Within harmonic transition-state theory on RPBE//rev-vdW-DF2, the reaction Si3H8* + I* → SiH3SiH2SiH2* + HI* on Si-terminated ZrSi2(021) (axes c < a < b) (remark: a pose with a barely broken bond is lower; the barrier may be too low, as DFT didn't follow the whole path) is found to have a log10(k_f/s⁻¹) at 200 °C, per site at unit coverages of -3.4, a log10(k_f/s⁻¹) at 300 °C, per site at unit coverages of -0.6 and a log10(k_f/s⁻¹) at 400 °C, per site at unit coverages of 1.4. A freestanding (110) thin film (t = 0.78 nm) of Mo3Si (No. 223) (9 atomic layers, both faces Si-terminated, 300 K, current along [1-10]) was studied in DFT (r2SCAN) (remark: not checked against measurements), where its conductance per unit width in the ballistic limit equals 5.04 G₀/nm, its ballistic Landauer conductance per cross-sectional area G/A equals 0.502 ×10¹⁵ S/m², its conductance per unit cross section relative to bulk in the ballistic limit equals 0.642 and its electrical conductivity normalized to the bulk value for the same constant relaxation time equals 0.407. Within r²SCAN on r²SCAN+rVV10 geometries, one NH3 molecule in SiO2 (amorphous) (at one cell's lowest site, centred 2.22 Å from the nearest atom of the undisturbed glass, closest contact N to Si 2.02 Å) (remark: not checked against measurements; a learned potential made the glass) is found to have an incorporation energy relative to the isolated gas species (negative if bound) of -0.41 eV. An O atom (of a hydroxyl; neighbours Ga at 1.89 Å (which has 4 O), Zn at 2.19 Å (5 O); H at 0.966 Å; 0.97 Å from the defect) at interstitial H (charge -1; as a hydroxyl; nearest metals Ga at 2.4 Å, Zn at 2.7 Å, Ga at 2.9 Å, In at 3.1 Å and In at 3.2 Å) in amorphous In-Ga-Zn-O (In:Ga:Zn = 1:3:2) was studied in LAK ΔSCF on r²SCAN geometries (remark: a learned potential made the glass; metals trap two of the electrons, and in HSE06 such forms are almost never as stable as charge +1; includes a lasting rearrangement of the glass; without the cell's charged background, about 0.2 eV higher per unit of positive charge), where its O 1s XPS binding energy shift vs. the mean over O atoms in the defect-free film equals 0.54 eV. Ca-substituted perovskite SrTiO3 (1 Ca on Sr sites per 8 formula units) (stress-free, space group P1, pseudocubic axes a ≤ b ≤ c) was studied in DFT-PBEsol (remark: not checked against measurements), where its lattice parameter along the a axis equals 3.877 Å, its lattice constant b equals 3.878 Å, its unit cell parameter c equals 3.893 Å, its V_f.u. equals 58.53 Å3 and its ⟨B–X–B⟩ angle (B = octahedral cation, X = bridging anion) equals 167.9 deg. gaseous Rh(NMe2)3 (name: tris(dimethylamido)rhodium) was studied in ωB97X-D3(BJ), where its Rh–N interatomic distance (central atom to ligand) equals 1.842 Å and its ∠N–Rh–N equals 120 deg. An O atom (bonded to 3 In and 1 Zn; 3.16 Å from the defect) at interstitial H (charge -1; as a hydroxyl; nearest metals In at 2.6 Å, Zn at 2.6 Å, In at 2.7 Å, Zn at 2.7 Å and In at 2.8 Å) in amorphous In-Ga-Zn-O (In:Ga:Zn = 5:1:6) was studied in DFT (r2SCAN) (remark: not checked against measurements; a learned potential made the glass; the structure isn't a minimum in HSE06; it may ionize in a larger cell; metals trap two of the electrons, and in HSE06 such forms are almost never as stable as charge +1; without the cell's charged background, about 0.2 eV higher per unit of positive charge; with the core hole its sign may differ), where its initial-state chemical shift of the O 1s binding energy from its mean in the defect-free film equals 0.19 eV and its initial-state O 1s core-level binding energy shift relative to the same atom in the defect-free structure equals -0.21 eV. Ir thermal ALD on Ir(111) with Ir(acac)(CO)2 as the precursor and H2O2 as the co-reactant (doses: 10 Pa for 2 s then 100 Pa for 10 s, with 5 s purges, acac: acetylacetonate) was studied in a mean-field microkinetic model on RPBE//rev-vdW-DF2 (worse than guessing on published processes) (remark: this model missed its lab check; the model has no sink for the precursor's carbon, so any that stays limits growth; etching; that may be false, as this functional puts deposition too far uphill; etching may be this functional's error), where its net growth per cycle (GPC) of Ir at 300 °C equals -61 atoms/nm² and its net growth per cycle (GPC) of Ir at 400 °C equals -210 atoms/nm². Within r²SCAN + Boltzmann transport with a constant mean free path, Zr3Cu4Si2 (P-62m) (r2SCAN structure) (remark: this method missed its lab check) is found to have a 1/(e·abs(mean R_H)) at 295 K of 0.880 ×10²² cm⁻³ and a Hall mobility μ_H at 295 K per nanometer of mean free path of 2.28 cm²/Vs. Within LAK, L12 Ag3Mg (remark: not checked against measurements) is found to have a ballistic-limit conductance per cross-sectional area, current crossing the (001) plane of 0.830 ×10¹⁵ S/m², a ballistic-limit conductance per cross-sectional area, current crossing the (110) plane of 0.896 ×10¹⁵ S/m², a ballistic-limit conductance per cross-sectional area, current crossing the (111) plane of 0.875 ×10¹⁵ S/m² and a ⟨G/A⟩ in the ballistic limit, averaged over all plane normals of 0.870 ×10¹⁵ S/m². An In atom (neighbours O at 2.10, 2.15, 2.16, 2.17 and 2.23 Å; nearest metal In at 3.23 Å; 5.01 Å from the defect) at interstitial H (charge 0; as a hydroxyl; nearest metals Ga at 2.4 Å, Ga at 2.6 Å, In at 2.7 Å, In at 2.8 Å and Ga at 2.8 Å) in In-Ga-O in the amorphous phase (In:Ga at. ratio 1:1) was studied in LAK on r²SCAN geometries (remark: a learned potential made the glass; this form is never the stable one in HSE06), where its local s spin magnetization inside the PAW sphere equals 0.002 electrons, its α minus β p-electron population in the atom's PAW sphere equals -0.001 electrons and its d-projected spin population within the atomic PAW sphere equals 0.001 electrons. Tricarbonyl(trimethylenemethane)ruthenium adsorbed on a full inhibitor layer of butylamine (bound by BuNH2 → C4H10N* + ½ H2; 6.1 per nm²) on bare Cu(111) surface (1.48 nm² cell, gas at 10 Pa) was studied in transition-state theory on r²SCAN+rVV10 (remark: not checked against measurements; with estimated vibrations), where its log10 of the equilibrium site occupancy (fraction of sites) by the intact molecule at 250 °C, neglecting reactions equals -11.4. AlN (P63mc) (wurtzite structure, in uniaxial strain normal to (11-20), lateral lattice held) was studied in DFT (r2SCAN) (remark: past the first instability in r2SCAN), where its min. phonon freq. (24% tensile strain, small-supercell q-points, excl. Γ acoustic modes, imaginary if < 0) equals 3.30 THz. the reaction O2* → 2 O* on Ru/Si-terminated CsCl-type RuSi(110) precovered with 13.4 O per nm² (0.97 nm² cell) was studied in r²SCAN+rVV10//rev-vdW-DF2 (remark: not checked against measurements; the surface itself rearranges; the layer rearranges into a higher form than its reference, and a lower one may exist; an adsorbed state may be short-lived; it may split as it lands; the layer rearranges into a lower form than its reference; the layer has a lower arrangement that the search missed; may include a further rebuilding of the surface), where its ΔE_r (each adsorbed species calculated separately) equals -3.95 eV. Within CCSD(T)//ωB97X-D3(BJ), Cl atom loss from gaseous HfCl(OH)2 to form Hf(OH)2 (remark: not checked against measurements) is found to have a BDE at 0 K of 4.98 eV. Within HSE06 on r²SCAN geometries, a Ga atom (neighbours O at 1.89, 1.90 and 1.93 Å; nearest metal Ga at 2.88 Å; 1.68 Å from the defect) with the most spin in its sphere at an O vacancy (charge +1; the missing O was bonded to 2 Ga and 1 Zn; nearest metals Ga at 1.7 Å, Zn at 2.0 Å, Ga at 2.6 Å, Zn at 3.4 Å and Ga at 3.5 Å) in amorphous In-Ga-Zn-O (In:Ga:Zn = 1:2:1) (remark: a learned potential made the glass; this form is never the stable one in HSE06) is found to have a local s spin magnetization inside the PAW sphere of 0.179 electrons, an α minus β p-electron population in the atom's PAW sphere of 0.134 electrons and a d-projected spin population within the atomic PAW sphere of 0.003 electrons.